Computed values

1. ordered WSe0.5Te1.5 [P3m1, no. 156], neutral W self-interstitial, 24-atom cell, from the pure elements: MACE-MPA-0 (machine-learned potential) (remark: doubtful: it includes the strain energy of another functional's geometry) formation enthalpy 3.34 eV
2. MnFe2Al [I4/mmm, no. 139], neutral O interstitial, 32-atom cell, from the pure elements: PBEsol formation enthalpy 0.27 eV
3. In4Ga2P3As3 [P1, no. 1], neutral antisite As on the P sublattice (site 3 of 3), 24-atom cell, from the pure elements: r2SCAN formation enthalpy -0.10 eV
4. MoB2 [P63/mmc], neutral B vacancy (site 3 of 3), 48-atom cell, B-rich: PBEsol (remark: doubtful) formation enthalpy 0.80 eV
5. HfZr2SiO8 [I-4, no. 82], neutral O self-interstitial, 24-atom cell, from the pure elements: PBE (remark: doubtful: it includes the strain energy of another functional's geometry) formation enthalpy 2.65 eV
6. zinc-blende cadmium selenide, neutral Cd vacancy defect, 32-atom cell, Se-rich: PBE formation enthalpy 2.10 eV
7. TaSiC2 [P63mc], neutral C vacancy (3-fold site), 32-atom cell, from the pure elements: PBE (remark: doubtful: it includes the strain energy of another functional's geometry) formation enthalpy 1.54 eV
8. Mg2SSe [R3m], neutral S vacancy (site 2 of 2), 32-atom cell, from the pure elements: MACE-MPA-0 (machine-learned potential) formation enthalpy 4.76 eV
9. Si2CGe [R3m, no. 160], neutral Ge vacancy defect, 28-atom cell, from the pure elements: PBEsol (remark: doubtful) formation enthalpy -2.28 eV
10. VWS4 [P-6m2, no. 187], neutral W vacancy defect, 24-atom cell, from the pure elements: PET-OMat-S (machine-learned potential) (remark: doubtful: it includes the strain energy of another functional's geometry) formation enthalpy 6.15 eV
11. β-Si3N4 [P63/m], neutral Si vacancy, 28-atom cell, Si-rich: PBE+D3(BJ) (remark: doubtful: it includes the strain energy of another functional's geometry) formation enthalpy 11.39 eV
12. Sc8InGaAl2N12 [P-1], neutral N vacancy (site 1 of 6), 24-atom cell, from the pure elements: r2SCAN formation enthalpy 2.99 eV
13. Ni3SO6 [R3], neutral Ni vacancy (site 1 of 3), 40-atom cell, from the pure elements: PBE formation enthalpy 1.21 eV
14. Ti4Nb3Al9 [P4/mmm, no. 123], neutral antisite Nb on the Al sublattice (next to 8 Al and 4 Ti), 32-atom cell, from the pure elements: PBEsol formation enthalpy -0.63 eV
15. ScPb2NbO6 [Amm2, no. 38], neutral Pb vacancy defect, 30-atom cell, from the pure elements: PBE formation enthalpy 4.36 eV
16. ordered Hf0.5Ti0.5Si2 [P2/c, no. 13], neutral antisite Ti on the Hf sublattice, 24-atom cell, from the pure elements: r2SCAN+rVV10 (remark: doubtful: it includes the strain energy of another functional's geometry) formation enthalpy 0.03 eV
17. ordered WS0.5Se1.5 [P3m1, no. 156], neutral S self-interstitial, 24-atom cell, from the pure elements: PBE+D3(BJ) formation enthalpy 2.82 eV
18. GaNbS2Se2 [Pm, no. 6], neutral S vacancy defect (2-fold site), 24-atom cell, from the pure elements: PBE+D3(BJ) formation enthalpy 1.32 eV
19. Sr2GaSbO6 [I4/m], neutral O vacancy (4-fold site), 40-atom cell, from the pure elements: PBEsol formation enthalpy 3.47 eV
20. Ca6PBiCl6 [P4/mmm], neutral Cu interstitial, 28-atom cell, from the pure elements: PET-OMat-S (machine-learned potential) formation enthalpy 1.68 eV
21. WTiSi2 [Imm2], neutral Ti vacancy, 32-atom cell, from the pure elements: PBE formation enthalpy 2.49 eV
22. Ba2ZnO3 [C2/c, no. 15], neutral Zn self-interstitial, 24-atom cell, from the pure elements: PBEsol (remark: doubtful) formation enthalpy 3.58 eV
23. ZrMoTe8 [P422, no. 89], neutral Mo vacancy defect, 40-atom cell, from the pure elements: PBE formation enthalpy 1.87 eV
24. rock-salt zinc oxide, neutral Zn vacancy defect, 32-atom cell, Zn-rich: PBEsol (remark: doubtful) formation enthalpy 3.78 eV